Calculated properties

DFT-r2SCAN predicts that Cs2ScI5 [P4/mmm] (+0.75% [001] uniaxial strain) has an energy difference ΔE with respect to the unstrained lattice of 0.229 meV per atom and a uniaxial normal stress (compression negative) of 0.219 GPa. PET-MAD-S 1.6 (machine-learned potential) predicts that Sn2Te2Se [Cmc2_1] (-0.75% [100] uniaxial strain) has an energy difference ΔE with respect to the unstrained lattice of 0.215 meV per atom and a uniaxial normal stress (compression negative) of -0.293 GPa. DFT-r2SCAN gives In4GaN5 [I-4] (biaxially strained by -1.2% in the (001) plane) an energy difference ΔE with respect to the unstrained lattice of 2.176 meV per atom and an average in-plane stress (tensile positive) of -2.011 GPa. PET-OMat-S (machine-learned potential) gives Mn16SnGe [C2/m] (ε = +3.6% along [010], all other strain components zero) an energy difference ΔE with respect to the unstrained lattice of 9.046 meV per atom and a uniaxial normal stress (compression negative) of 5.676 GPa. CHGNet 0.3.0 (machine-learned potential) gives YGe2TaO8 [I-4m2] (ε = +4.5% along [001], all other strain components zero) an energy difference ΔE with respect to the unstrained lattice of 27.81 meV per atom and a uniaxial normal stress (compression negative) of 15.64 GPa. r2SCAN+D3(BJ) gives nevskite (BiSe) (+0.75% [1-100] uniaxial strain) an energy difference ΔE with respect to the unstrained lattice of 0.139 meV per atom and a uniaxial normal stress (compression negative) of 0.342 GPa. PET-OMat-S (machine-learned potential) gives Cu3SbTe4 [I-42m] (biaxially strained by +1% in the (001) plane) an energy difference ΔE with respect to the unstrained lattice of 0.742 meV per atom and an average in-plane stress (tensile positive) of 0.394 GPa. PET-MAD-S 1.6+D3(BJ) (machine-learned potential) gives Tl2O [R-3m] (+1.5% [11-20] uniaxial strain) an energy difference ΔE with respect to the unstrained lattice of 0.754 meV per atom and a uniaxial normal stress (compression negative) of 0.662 GPa. PET-OMAD-S (machine-learned potential) predicts that Mg4CuGa [I422] (biaxially strained by +1.6% in the (110) plane) has an energy difference ΔE with respect to the unstrained lattice of 2.445 meV per atom and an average in-plane stress (tensile positive) of 1.334 GPa. MACE-MPA-0+D3(BJ) (machine-learned potential) gives Zn2Cd2SSeTe2 [Amm2] (biaxially strained by -2.4% in the (001) plane) an energy difference ΔE with respect to the unstrained lattice of 4.472 meV per atom and an average in-plane stress (tensile positive) of -1.101 GPa. DFT-PBEsol predicts that SrCaPb [Pnma] (+2.4% shear deformation between [010] and [001]) has an energy difference ΔE with respect to the unstrained lattice of 1.466 meV per atom and a shear stress τ of 0.565 GPa. DFT-r2SCAN gives Mo2W2PdPt7 [Pmm2] ((001) biaxial strain, ε_∥ = +1.5%, ε_⊥ = 0) (remark: doubtful) an energy difference ΔE with respect to the unstrained lattice of 14.33 meV per atom.